Simulation summary

TM gives Ta substituting for Ti in TiIrZn2 in F-43m (1 in 8) (remark: doubtful: it includes the strain energy of another functional's geometry) an energy of substitution of 0.61 eV.

PBEsol gives a phosphorus dopant on an antimony site (P_Sb) (site 1 of 3) in Au₅Sb₃ in Pmm2 (site fraction 1/12) an energy of substitution of -0.01 eV.

PBEsol gives an antimony dopant on a germanium site (Sb_Ge) (site 2 of 3) in Sr₂Pd₃InGe₄ in C222 (site fraction 1/12) an energy of substitution of 0.03 eV.

r2SCAN predicts that a bismuth dopant on a silver site (Bi_Ag) in Ag₃NO₃Se in R3c (site fraction 1/12) has an energy of substitution of 0.73 eV.

HSE06 gives an antimony dopant on a sulfur site (Sb_S) (site 2 of 3) in Mg₂Cd₃S₃Te₂ in Cm (site fraction 1/9) (remark: doubtful: it includes the strain energy of another functional's geometry) an energy of substitution of 2.56 eV.

HSE06 gives an aluminum dopant on a zinc site (Al_Zn) (14-fold site) in Cu₄Zn₈Sn in C2/m (site fraction 1/16) an energy of substitution of -0.03 eV.

HSE06 predicts that a sulfur dopant on a boron site (S_B) in hexagonal MgB₂ (site fraction 1/48) has an energy of substitution of -0.53 eV.

PET-MAD-S 1.6+D3(BJ) (machine-learned potential) predicts that a germanium dopant on an antimony site (Ge_Sb) in Bi₃SbS₂Te₄ in Pm (site fraction 1/4) has an energy of substitution of 0.16 eV.

r2SCAN+rVV10 gives a niobium dopant on a molybdenum site (Nb_Mo) in W₃MoSe₄Te₄ in P-6m2 (site fraction 1/4) an energy of substitution of -0.99 eV.

PBEsol predicts that a tungsten dopant on a niobium site (W_Nb) in Nb₄BSi in P4/mcc (site fraction 1/16) (remark: doubtful: the cells may differ in a second way, such as a distortion that only some of them made, so their differences needn't come from the stated change) has an energy of substitution of 0.36 eV.

LDA gives Sr substituting for Mg (4-fold site) in Mg3Nb6O11 in P-3m1 (1 in 6) (remark: doubtful: it includes the strain energy of another functional's geometry) an energy of substitution of 0.47 eV.

r2SCAN+SOC gives a tin dopant on a titanium site (Sn_Ti) in TiPdTe₄ in P-3m1 (site fraction 1/4) (remark: doubtful: it includes the strain energy of another functional's geometry) an energy of substitution of 1.95 eV.

r2SCAN predicts that a sulfur dopant on a selenium site (S_Se) (site 2 of 3) in HgZn₂Se₃ in Cc (site fraction 1/18) has an energy of substitution of -0.14 eV.

PBEsol gives In substituting for Si in PtNiSi in P4/nmm (1 in 8) an energy of substitution of 1.82 eV.

HSE06 predicts that Zr substituting for Yb in YbPdTl in P31m (1 in 9) (remark: doubtful: it includes the strain energy of another functional's geometry) has an energy of substitution of 0.74 eV.

optB86b-vdW gives a nitrogen dopant on an oxygen site (N_O) (next to 2 Bi and 1 In) in InBiO₄ in Cmmm (site fraction 1/16) (remark: doubtful: it includes the strain energy of another functional's geometry) an energy of substitution of 4.31 eV.